{"compound": "cubic ZnN2O6", "space_group": "Pa-3", "system": "neutral O vacancy, 36 atoms per supercell", "method": "HSE06@PBE", "calculated largest energy gap near the Fermi level [eV]": 4.737, "calculated energy separation between the highest filled and lowest empty states [eV]": 4.737}
{"compound": "cubic dimagnesium germanide", "system": "Te on the Ge site, 1-in-16 replacement", "method": "HSE06 hybrid DFT", "calculated largest energy gap near the Fermi level [eV]": 0.356, "measured": "undoped Mg2Ge (CaF2 type, Fm-3m): band gap 0.57 eV (indirect, optical)"}
{"compound": "MoSSe", "system": "sheet", "method": "MVS", "calculated largest energy gap near the Fermi level [eV]": 1.507, "calculated energy separation between the highest filled and lowest empty states [eV]": 1.507}
{"compound": "tetragonal InAlPAs", "space_group": "P-4m2", "method": "rev-vdW-DF2", "calculated largest energy gap near the Fermi level [eV]": 0.892, "calculated energy separation between the highest filled and lowest empty states [eV]": 0.892}
{"compound": "KLi6BiO6", "space_group": "R-3m", "method": "HSE06 hybrid DFT", "remark": "doubtful", "calculated largest energy gap near the Fermi level [eV]": 3.188}
{"compound": "monoclinic Pb7S3Se4", "space_group": "Cm", "system": "P on the S site (site 2 of 3), 1-in-9 replacement", "method": "HSE06 hybrid DFT", "calculated largest energy gap near the Fermi level [eV]": 0.636, "calculated energy separation between the highest filled and lowest empty states [eV]": 0.000}
{"compound": "orthorhombic Sr3SSe2", "space_group": "Immm", "system": "neutral S vacancy, 30 atoms per supercell", "method": "HSE06 hybrid DFT", "calculated largest energy gap near the Fermi level [eV]": 2.124, "calculated energy separation between the highest filled and lowest empty states [eV]": 0.870, "net spin magnetization integrated over the cell [μB]": 0.000, "largest on-site spin moment [μB]": 0.000}
{"compound": "tetragonal Be2Zn2STe3", "space_group": "P-4m2", "system": "neutral Te vacancy (next to 4 Zn), 32 atoms per supercell", "method": "HSE06 hybrid DFT", "calculated largest energy gap near the Fermi level [eV]": 1.606, "calculated energy separation between the highest filled and lowest empty states [eV]": 1.606}
{"compound": "cubic C4A3 (Ca4Al6O13)", "space_group": "I-43m", "system": "S on the O site (3-fold site), 1-in-26 replacement", "method": "SCAN+rVV10", "calculated largest energy gap near the Fermi level [eV]": 3.886, "calculated energy separation between the highest filled and lowest empty states [eV]": 3.886}
{"compound": "rhombohedral InGa6P7", "space_group": "R3", "method": "TPSSh", "calculated largest energy gap near the Fermi level [eV]": 2.218, "calculated energy separation between the highest filled and lowest empty states [eV]": 2.218}
{"compound": "tetragonal BaGe2P2", "space_group": "P42mc", "system": "Rb on the Ba site (14-fold site), 1-in-8 replacement", "method": "GGA-PBEsol", "calculated largest energy gap near the Fermi level [eV]": 0.399, "calculated energy separation between the highest filled and lowest empty states [eV]": 0.000}
{"compound": "GaS", "space_group": "Pnnm", "method": "RS-DDH", "calculated largest energy gap near the Fermi level [eV]": 2.859, "calculated energy separation between the highest filled and lowest empty states [eV]": 2.859, "measured": "GaS (phase not stated): band gap 2.5 eV (indirect, bulk)"}